DFT results

Formula; Space group; Functional; Result
Al2Be15P32Si15(110) surface; P-4; r2SCAN meta-GGA; surface energy 1.19 J/m2
BiCdCu15Ge7S32Zn8; P1; r2SCANh; volume 19.1 Å³/atom
CHf2I2(001) surface; P2_1/m; r2SCAN+rVV10; work function 3.78 eV
Er2Ga3Pt9(100) surface; Cmcm; r2SCAN meta-GGA; surface energy 1.60 J/m2
kusachiite (bismuth cuprate); -; r2SCAN+U; "Debye mean of the sound speeds 1.95 km/s; highest sound speed in any direction 4.02 km/s; lowest sound speed in any direction 1.44 km/s; acoustic impedance of a polycrystal 29.0 MRayl; least lattice thermal conductivity at 300 K by Cahill's model 0.61 W/(m K)"
BC14NSi16; I-42m; r2SCAN meta-GGA; bulk modulus 220 GPa
HLi11N4; P6_3mc; r2SCAN meta-GGA; bulk modulus 60 GPa
BiLuO4; P2/c; r2SCAN meta-GGA; net moment 0.00 μB/atom
N4Sn2Zr5; P-3m1; r2SCAN meta-GGA; net moment 0.00 μB/atom
BrC4Sc4Ta; P6_3/mmc; r2SCAN meta-GGA; "mean surface energy of the equilibrium shape 0.83 J/m²; share of the equilibrium shape on its main form of face 70 %; flatness of the equilibrium shape 4.86; elongation of the equilibrium shape 1; sphericity of the equilibrium shape 0.63; formation energy of a 5 nm particle -0.790 eV per atom"
Ba6CuO24Sn8Sr; Cm; r2SCANh; theoretical band gap 2.25 eV
AuCaSb(100) surface; F-43m; r2SCAN meta-GGA; work function 3.60 eV